[r2SCAN+rVV10] ZrMoSe3Te (P3m1): density = 6.303 g/cm³, mean distance to the nearest neighbour = 2.652 Å, lattice constant a = 3.563 Å, lattice constant c = 13.22 Å, mean distance from the Zr site to its 6 nearest neighbours = 2.676 Å
[PET-OMat-S (machine-learned potential)] Ga3AlN2As2 (R3m), constrained to the Ga3AlN2P2 lattice: lowest optical phonon at the zone centre (negative if imaginary) = 46.89 cm⁻¹
[GGA-PBEsol] RbNaS (P4/nmm), +0.5% uniaxial strain along [001]: mean transverse strain = -0.173 %
[GGA-PBEsol] Ru2PtCuAl4 (C222) (remark: without LO-TO splitting): top optical phonon = 459 cm-1
[GW (G0W0 from HSE06)] HfZr2S6 (P-31m): calculated band gap = 2.02 eV
[r²SCAN] Zn3Hg3Se2S4 (Cm): mean electron mass = 0.09 m_e
[GGA-PBEsol] RbCa4P2As (P4/mmm): lowest optical phonon at the zone centre (negative if imaginary) = -29.12 cm⁻¹
[GGA-PBEsol] MgAl2Si2 (P-3m1): resistivity times mean free path, ρλ (along c) = 36.50 10⁻¹⁶ Ω m²